Computed values

| Formula | Symmetry | Theory | 450 nm reflectance [%] | 550 nm reflectance [%] | 633 nm reflectance [%] | 650 nm reflectance [%] |
|---|---|---|---|---|---|---|
| CaAuSi | P63/mmc | DFT-r2SCAN | 57 | 48 | 56 | 58 |
| monoclinic Pt₂S₆Sb | C2/m | r²SCAN+rVV10 | 46 | 40 | 38 | 37 |
| monoclinic Pd₂Pt₂Sn | C2/m | DFT-r2SCAN | 53 | 61 | 63 | 63 |
| monoclinic PTe₅Y₅ | C2/m | r²SCAN+rVV10 | 30 | 24 | 22 | 21 |
| monoclinic Ba₂In₂Pd | C2/m | DFT-r2SCAN | 42 | 48 | 53 | 54 |
| monoclinic AsSb₃Sc₆Se₂ | C2/m | DFT-r2SCAN | 40 | 36 | 36 | 37 |
| tetragonal Au₉Cu₂Pd | P4/mmm | DFT-r2SCAN | 48 | 56 | 66 | 68 |
| Ti3NiRhIrGa3 | P-6 | DFT-r2SCAN | 56 | 54 | 55 | 55 |